First-principles data

Li3LaTi2Nb2O12 in Pn-3 by HSE → electronic contribution to the dielectric constant 5.26, frequency of the lowest Γ-point optical mode -106 cm^-1, ω_max(Γ) with LO–TO splitting 865 cm^-1
Mn2NiBe (113) in P4/nmm, #129 by r²SCAN → γ_surf 2.17 J/m2
Cs6K4Pd3Pt2C10 in Cm by HSE → calculated minimum vertical gap between the valence and conduction bands 2.20 eV, calculated band gap with SOC 2.02 eV
YMg5Al9C10 in Cm, (001) surface by r²SCAN → γ_surf 1.35 J/m2
ZnInGaSnO6 in R3, #146 by HSE → calculated E_gap 3.29 eV
Mg4ZnS5 in R3m, temperature: 300, grain: 20 by r²SCAN → largest principal value of the r2SCAN BTE lattice thermal conductivity tensor at 300 K 19.51 W/(m K), direction-averaged phonon thermal conductivity of the isotopically pure crystal at 300 K from the Boltzmann transport equation with r2SCAN 17.04 W/(m K), four-phonon contribution to the total scattering rate of heat-carrying phonons at 300 K (BTE, r2SCAN) 9.9 %, mean free path above which phonons carry half of the heat at 300 K (Boltzmann transport, r²SCAN) 56.1 nm, a-axis lattice thermal conductivity at 300 K (r2SCAN, phonon BTE) 19.51 W/(m K), lattice thermal conductivity along the b axis at 300 K (BTE, r2SCAN) 19.51 W/(m K)
beta-TeO2 in Pbca, #61 by a calculation of effective masses (r²SCAN on HSE06+D3's structure, without spin-orbit coupling) → m*_DOS,e 0.59 m0, m*_DOS,h 1.23 m0, average effective mass of holes 1.13 m0, closest approach in energy of the next band to the lowest conduction band in the vicinity of the CBM 0.49 eV, minimum directional electron effective mass 0.31 m0, heaviest principal electron mass 1.02 m0
Zr2MnCo4SnSb2 in P3m1, #156, double counting: fixed, bands: r2scan, kelvin: 600 by r²SCAN+DMFT at 600 K with a fixed double counting, paramagnetic, with an assumed rate for phonons → ρ(T = 600 K) calculated within DMFT 468 μΩ·cm, paramagnetic DMFT Seebeck coefficient at 600 K -30 μV K⁻¹
Ag2ZnSiO4 in P21/c by r²SCAN → energy separation to the next conduction band at the CBM 1.55 eV, closest approach in energy of the top valence band to the next lower band around the VBM 0.00 eV, hole effective mass in the lightest direction 1.70 m0, highest hole effective mass in any crystal direction 22.65 m0, abs(Ev↑ − Ev↓) 0.00 eV, VB1–VB2 splitting at the VBM 0.07 eV
Y3SiSe2 in Immm, #71 by r²SCAN+rVV10 → mass per unit volume 5.16 g/cm^3, ΔE vs. competing phases -7 meV per atom, cohesive energy 5.65 eV atom⁻¹, DOS at the Fermi level 0.28 per eV per atom
CaZn2N2 in P-3m1, #164 by r²SCAN → net magnetic moment μ 0.00 μ_B/atom
ZrNb6 in R-3, #148 by r²SCAN → formation enthalpy 0.05 eV atom⁻¹
CaHf5TiTaCo7Sb7As in R3m, #160 by r²SCAN → net magnetic moment μ 0.00 μ_B/atom
Mg5CdS6 in C2/m, #12 by r²SCAN → shear modulus 53 GPa, E 130 GPa
Pr3Os4Ge13 in Pm-3n by r²SCAN → current spin polarization P (majority minus minority) 0.00 %, lowest intraband plasma frequency over all polarization directions 1.87 eV, maximum plasma frequency over all directions 1.87 eV, resistivity–mean free path product 36.3 10⁻¹⁶ Ω m², ρ × λ (best axis) 36.3 10⁻¹⁶ Ω m², resistivity scaling figure of merit ρ0 × λ (worst axis) 36.3 10⁻¹⁶ Ω m²
TiW3 (10-10) in R-3m, #166 by r²SCAN → vacuum work function 4.09 eV